Sc2Cu2Sn (Cmmm), (110) surface, 3.9 Å film
functional: LDA
remark: doubtful: it includes the strain energy of another functional's geometry
surface energy: 1.64 J m-2

La2NiAu2(001) surface (C2/m, No. 12), 10.5-Å-thick slab
functional: vdW-DF3-opt2
remark: doubtful: it includes the strain energy of another functional's geometry
surface energy: 0.99 J m-2

Cu2HfS3(010) surface (P21/m, No. 11), 9.1-Å-thick slab
functional: r2SCAN
surface energy: 0.64 J m-2

Pb2CdSeTe2(010) surface (Imm2, No. 44), 12.4-Å-thick slab
functional: r2SCAN
surface energy: 0.15 J m-2

BaO6Cl2 (Fdd2), (010) surface, 13.3 Å film
functional: SevenNet-0 (machine-learned potential)
surface energy: 0.19 J m-2

ScHfIrCo(110) surface (F-43m, No. 216), 4.5-Å-thick slab
functional: BEEF-vdW
remark: doubtful: it includes the strain energy of another functional's geometry
surface energy: 1.74 J m-2

Y2ZrRh3(10-10) surface (P-3m1, No. 164), 8.2-Å-thick slab
functional: MS-B86bl
remark: doubtful: it includes the strain energy of another functional's geometry
surface energy: 1.35 J m-2

Ru2RhCoAl4(11-20) surface (R3m, No. 160), 10.4-Å-thick slab
functional: HSE06
remark: doubtful: it includes the strain energy of another functional's geometry
surface energy: 2.55 J m-2